First-principles data

## low-cristobalite SiO2(101) (single-silanol coverage: 4.9 nm⁻²), band of the rock of CH3 bonded to Si (the lower in wavenumber of 2 such; 3 modes per cell) at the reacting site after the step O-H* + SiMe3(NC4H8) → O-SiMe2(NC4H8)* + CH4, lateral cell size 1.6 nm²
rev-vdW-DF2 results
remark: such values missed their lab check in r2SCAN+rVV10; the product may have lower forms; less sure, as it couples to atoms that were held
harmonic wavenumber (intensity-weighted mean): 699 cm-1